Simulation summary

HSE06 run on RhV3O9 in C2/c finished: ε_inf = 4.80, refr. index = 2.19, birefringence magnitude = 0.023, below-bandgap Fresnel reflectance = 0.139, αe = 26.2 Å³ per formula unit
r2SCAN and r2SCAN+rVV10 run on PSe in P21/c finished: ε_inf = 6.17, ε_ion = 0.69, refr. index = 2.48, birefringence magnitude = 0.520, below-bandgap Fresnel reflectance = 0.181, αe = 7.96 Å³ per formula unit